{"formula": "antimony adatom on free-standing single-layer 1T-PtS2", "xc": "r²SCAN+rVV10", "stable charge state at midgap Fermi level [e]": 0.00}
{"formula": "Re at the Mo site of a free-standing 2H-phase Janus MoSSe monolayer", "xc": "HSE06", "stable charge state at midgap Fermi level [e]": 1, "maximum stable charge state [e]": 1, "smallest stable q (signed) [e]": 0.00}